At the r²SCAN level, a Na dopant on a Ti site (Na_Ti) in gamma titanium aluminide (1 in 16) shows an a of 2.832 angstrom, a c-axis length of 4.056 angstrom, an average distance from the dopant site to its 12 nearest neighbors of 2.895 angstrom and a ΔV_atom/V_atom of 1.306 %.

At the r²SCAN level, a Mn dopant on a Hf site (Mn_Hf) in tetragonal strontium hafnate (space group I4/mcm) (1 in 6) shows an a of 5.679 angstrom, a c-axis length of 8.176 angstrom, an average distance from the dopant site to its 6 nearest neighbors of 1.927 angstrom and a ΔV_atom/V_atom of -3.589 %.